Al2O3 on Si(001), interstitial H (charge +1; 1.5 Å into the amorphous Al2O3 from the interface; nearest its centre are H at 0.0 Å, O at 1.0 Å and O at 1.8 Å) in a stack
functional: PBEsol on HSE06 geometries
remark: atoms' shifts narrowly missed their lab check; one small model of the interface
defect-induced O 1s BE shift in the initial-state approximation (one atom, 1.0 Å from the defect center): 3.20 eV
defect-induced O 1s BE shift in the initial-state approximation (one atom, 1.8 Å from the defect center): 1.01 eV
defect-induced Al 2p BE shift in the initial-state approximation (one atom, 2.3 Å from the defect center): 1.24 eV
defect-induced Al 2p BE shift in the initial-state approximation (one atom, 2.5 Å from the defect center): 1.41 eV
defect-induced O 1s BE shift in the initial-state approximation (one atom, 2.8 Å from the defect center): 0.55 eV
defect-induced Al 2p BE shift in the initial-state approximation (one atom, 2.8 Å from the defect center): 0.66 eV

gas-phase protolysis Ti(CH3)2Cp2 + HCOOH → Ti(HCOO)(CH3)2Cp + CpH
functional: PBE0-D3(BJ)//ωB97X-D3(BJ)
remark: the same calculation in ωB97M-V missed its lab check on activation energies; part of the path wasn't followed, so the barrier may be higher
activation enthalpy ΔH‡ at 298 K for the singlet pathway from isolated reactants: 83.2 kJ mol⁻¹

P at the coincidence interface of Ru(0001) with two sheets of graphene, one solute atom per 0.82 nm², matched at 13:16 surface cells, rotated by 13.9°, graphene strained by -1% and -1%
functional: r2SCAN+rVV10
remark: the same calculation in r2SCAN missed its lab check; an idealized interface, with no sites tried inside the graphene
free-surface minus interface segregation energy per solute atom (Rice-Wang, negative = embrittling), with the solute on the Ru fracture surface: -0.70 eV
solute-induced change in work of separation, with the solute on the Ru side after fracture: -0.14 J m-2

zircon-type hafnium silicate, point defect Ti_Hf, charge +1, spin 1/2, about C1 symmetry, nucleus: Ti with 7 O at 1.93 to 2.23 Å, part of the defect, 2.82 Å from the atom with the most spin
functional: DD-PBE0 on HSE06 geometries
remark: transition-metal guests' couplings missed their lab check
isotropic HFCC of titanium-47: 1.25 MHz
axial component of the ⁴⁷Ti hyperfine tensor, (A∥ − a_iso)/2: -0.14 MHz

MgAl2O4 in non-crystalline form, one Ar atom
functional: r2SCAN on r2SCAN+rVV10 geometries
remark: not checked against measurements; a learned potential made the glass; in some cells a lower path may be missing
median percolation barrier for permeation through 5 glass cells, each measured from the free gas: 4.72 eV
5-cell median of the bottleneck energy on the easiest diffusion path through the glass, relative to the most stable site: 3.40 eV

gas-phase dissociative ionization e⁻ + TeMe(NiPr2) → TeMe + NiPr2⁺ (rearranged) + 2 e⁻
functional: r2SCAN-D4//ωB97X-D3(BJ)
remark: not checked against measurements
0 K thermochemical threshold energy: 6.19 eV

K interstitial in a-Y2O3, total charge +1, EF halfway between the band edges, sample mean over cells with the metal at each cell's lowest-energy site
functional: r2SCAN+rVV10 on r2SCAN geometries
remark: not checked against measurements; a learned potential made the glass; the glass settled further in some cells
insertion energy relative to bulk K: -0.57 eV
formation energy with μ_K set to the energy of an isolated K atom: -1.48 eV

amorphous GaZnO_x (Ga/Zn = 1/5), Zn atom (bonded to 4 O; 2.47 Å from the defect) at an O vacancy with one H 2.5 Å away (charge -1; as H on metal; the missing O was bonded to 1 Ga and 3 Zn; the metals nearest to the vacant site are Ga at 1.6 Å, Zn at 1.6 Å, Zn at 1.7 Å, Zn at 2.5 Å and Ga at 3.2 Å)
functional: HSE06 on r2SCAN geometries
remark: such values missed their lab check; a learned potential made the glass; metals trap two of the electrons, and in HSE06 such forms are almost never as stable as charge +1
electric quadrupole interaction constant C_Q(⁶⁷Zn): 33.2 MHz

Re(0001) (clean surface), ordered monolayer of the phosphonic acid C12H27O3P (R-PO(OH)2 → RPO3H* + ½ H2, R = dodecyl), surface density 5.08 molecules per nm², 1 in each cell
functional: r2SCAN+rVV10 on rev-vdW-DF2 geometries
remark: not checked against measurements
energy change per molecule on reaction of the gas with the uncoated surface (negative if energy is released): -3.51 eV
bare-surface work function Φ0: 5.17 eV

InAlP2 (P-4m2), interstitial H
functional: DD-RSH-CAM
remark: a lower state may be missing; this method missed its lab check
trap level Et − Ev (+/-): 1.33 eV
trap depth Ec − Et (+/-): 1.04 eV

adsorbed N2H4 on Ru(10-15) with preadsorbed NH at 8.9 per nm², surface cell area 1.35 nm²
functional: optB88-vdW//rev-vdW-DF2
remark: the same calculation in rev-vdW-DF2 missed its lab check on clean surfaces
ΔE_ads (negative for stable adsorption): -1.04 eV
E_ads − E_ads(clean surface), positive if weaker: 0.96 eV

monoclinic (P21/c) HfO2 with Ho on 18.8% of the cation sites and compensating vacancies on 4.69% of the O sites, stress-free, one quasi-random Hf26Ho6O61 cell
functional: LDA
remark: not checked against measurements
smallest of the three pseudocubic lattice parameters: 5.124 Å
median of the three pseudocubic lattice parameters: 5.156 Å
largest pseudocubic lattice parameter: 5.258 Å

the reaction Ni(CH2CHCH2)Cp(g) + 3 H2(g) → Ni(s) + 4 C2H4(g)
functional: optB88-vdW//rev-vdW-DF2
remark: this method missed its lab check, putting depositions too far uphill
reaction energy (electronic): -0.54 eV
reaction free energy at 200 °C with each gas at 1 bar: -0.64 eV
reaction free energy at 300 °C with each gas at 1 bar: -0.75 eV
reaction free energy at 400 °C with each gas at 1 bar: -0.84 eV

a-Si2N2O (1.7 NH2 nm⁻², 3.4 OH nm⁻², 3.4 NH nm⁻²), etch step (*O)Si(OH)3 + H2O(g) → *OH + Si(OH)4(g) (H2O breaking the last Si-O back bond, with a neighbouring group of the surface as the proton's relay; once the site has reacted with 2 H2O), Si site with initial Si-O bond lengths of 1.62, 1.62, 1.63 and 1.63 Å, cleavage of the 1.62 Å bond, 1.18 nm² surface cell
functional: RPBE//r2SCAN+rVV10
remark: not checked against measurements; one patch of a glass that a learned potential made; one site of one small amorphous model; the surface is metastable, as it has a lower form
adsorption energy of the pre-reaction complex (negative if exothermic): -0.01 eV
rxn energy (sep. reactants → sep. products, best site found): 0.26 eV

2×1-reconstructed 3C-SiC(001) surface, otherwise fully H-terminated, reaction H2(g) + Cl* → H* + HCl(g) (exchange with a surface group; the two bonds swap partners) at a surface Si atom, with an H-terminated Si neighbour, 1.52 nm² supercell
functional: transition-state theory on ωB97M-V//r2SCAN+rVV10
remark: not checked against measurements
common logarithm of the barrier-crossing frequency per free site, in s⁻¹, from the gas at 1 Torr and 1100 °C: -4.1
common logarithm of the barrier-crossing frequency per free site, in s⁻¹, from the gas at 1 Torr and 1350 °C: -2.8
common logarithm of the barrier-crossing frequency per free site, in s⁻¹, from the gas at 1 Torr and 1600 °C: -1.8

reactant adduct in the vapor-phase protolysis step WO(CH3O)F3 + CH3OH → WO(CH3O)2F2 + HF, calculated as a singlet
functional: ωB97M-V//ωB97X-D3(BJ)
remark: not checked against measurements
ΔH_298 with respect to the isolated reactants: -82.2 kJ mol⁻¹

reconstructed bare monoclinic HfO2(001) with 5.7 nm⁻² of O sites then each taken by 2 Cl, recoil ejection of HfCl4 from the surface, single trajectory, E_recoil = 3.703 eV, HfCl4 with its bridging ligands kicked collectively along the outward normal, 1 Hf–O + 2 Cl–Hf bonds to the surface, Hf depth 1.98 Å below the top atom, cell area 1.06 nm², 0 K
functional: r2SCAN molecular dynamics
remark: may be off, as the trajectory didn't conserve energy well
HfCl4 kinetic energy perpendicular to the surface at 497.03 fs: 0.49 eV
HfCl4 kinetic energy perpendicular to the surface at 590.02 fs: 0.46 eV

gaseous As(OH), name: hydroxoarsenic
functional: binary-encounter-Bethe (BEB) theory on G0W0 levels//ωB97X-D3(BJ)
remark: not checked against measurements
total ionisation cross section σ_ion for 70 eV electrons: 6.03 Å²
total ionisation cross section σ_ion for 100 eV electrons: 5.77 Å²
total ionisation cross section σ_ion for 200 eV electrons: 4.50 Å²
total ionisation cross section σ_ion for 500 eV electrons: 2.62 Å²
total ionisation cross section σ_ion for 1000 eV electrons: 1.58 Å²

P6₃mc phase of GaN with 1.39% of its nitrogen atoms replaced by bismuth (6.1×10²⁰ cm⁻³), regular array of uncharged dopant atoms, r2SCAN-optimized cell of the undoped host, site point group 3m
functional: r2SCAN
remark: not checked against measurements
mean NN distance dNN of Bi: 2.410 Å
smallest first-neighbour distance around bismuth: 2.408 Å
maximum Bi–ligand bond length: 2.417 Å
displacement of the Bi atom from its ideal lattice site: 0.08 Å
mean undoped-host bond length at the substitution site: 1.948 Å

Rh(CH2CHCH2)(CO) + SiHCl3 → RhH(CH2CHCH2)(SiCl3)(CO) (gas phase, oxidative addition)
functional: ωB97M-V//ωB97X-D3(BJ)
remark: this method missed its lab check on transition metals' reaction enthalpies; the bond is only partly broken in the product
reaction enthalpy ΔHr (298 K): -157.1 kJ mol⁻¹
ΔG_rxn (100 °C, 1 bar): -89.7 kJ mol⁻¹
ΔG_rxn (200 °C, 1 bar): -71.1 kJ mol⁻¹
ΔG_rxn (300 °C, 1 bar): -52.5 kJ mol⁻¹
ΔG_rxn (400 °C, 1 bar): -34.1 kJ mol⁻¹

the gas-phase abstraction Ta(CH3O)5 + OH → Ta(CH3O)4(HCHO) + H2O
functional: ωB97X-D3(BJ)
partial atomic charge (Hirshfeld) on Ta in product 1: 0.88 e
newly formed O–H bond distance in product 2: 0.96 Å
Mayer bond order between the newly bonded O and H atoms in the second product: 1.00
Hirshfeld charge at the O center of the second product: -0.33 e

CH3CH2CH2CH3 on the θ-CuAl2(101) surface terminated by Al and Cu
functional: detailed balance with unit sticking on rev-vdW-DF2
remark: this method missed its lab check on binding energies
log₁₀ of the desorption rate coefficient in s⁻¹ at 200 °C: 12.1
log₁₀ of the desorption rate coefficient in s⁻¹ at 300 °C: 12.6
log₁₀ of the desorption rate coefficient in s⁻¹ at 400 °C: 12.9

HfZrO4 (Pc), Al on Zr's site next to Si on Hf's site, polar orthorhombic phase, Hf and Zr in alternate (001) planes, charge 0, spin 1/2, about C1 symmetry
functional: r2SCAN on HSE06 geometries
remark: a lower, rearranged state exists
total aluminum spin population: 0.00 electrons
total hafnium spin population: -0.01 electrons
total oxygen spin population: 1.03 electrons
total silicon spin population: -0.01 electrons
total zirconium spin population: -0.01 electrons

dimolybdenum carbide (Pbcn), one Cl atom captured by the Mo monovacancy, Cl environment: 3 Mo + 4 C, off-lattice host C
functional: r2SCAN
remark: rough, from a coarse k-mesh
relaxation volume: 5.0 Å³